Calculated properties

We ran RPBE on pentatungsten trisilicide (space group I4/mcm, no. 140) (W5Si3-type phase, under pure shear stress on (110) along [1-11]) (remark: not checked against measurements) and found that its engineering shear strain γm corresponding to the stress maximum is 21.9 %.
When wolfram (space group Pm-3n, no. 223) (A15 structure, (001)[110] shear, all other stress components relaxed) is calculated with RPBE (remark: not checked against measurements; in r2SCAN an instability sets in before the peak), the engineering shear strain γm corresponding to the stress maximum is 42 %.
When hafnium(IV) sulfide (space group P-3m1, no. 164) (1T, (0001)[2-1-10] shear, other stresses relaxed) is calculated with optB88-vdW (remark: not checked against measurements; the indices depend on the axes' setting, which may be turned 180° about c from the usual one), the engineering shear strain γm corresponding to the stress maximum is 8.7 %.
We ran PBEsol on vanadium disilicide (space group P6222, no. 180) (C40 structure, (11-21)[-12-1-3] shear, all other stress components relaxed) (remark: not checked against measurements) and found that its engineering shear strain γm corresponding to the stress maximum is 21 %.
When cobalt metal (space group P63/mmc, no. 194) (pure shear stress on the (11-22) plane in the [-1-123] direction) is calculated with PBEsol (remark: not checked against measurements; the functionals may not fail in the same way), the engineering shear strain γm corresponding to the stress maximum is 14 %.
We ran PBEsol on nickel monogermanide (space group Pnma, no. 62) (structure type MnP, b < a < c, shear plane (010), shear direction [001], all other σij = 0) (remark: not checked against measurements) and found that its engineering shear strain γm corresponding to the stress maximum is 10.5 %.
We ran RPBE on hafnium(IV) oxide (space group Pca21, no. 29) (polar orthorhombic cell, lattice parameters b < c < a, shear along [100] on (001), other stresses fully relaxed) (remark: not checked against measurements; the functionals may not fail in the same way) and found that its engineering shear strain γm corresponding to the stress maximum is 3.5 %.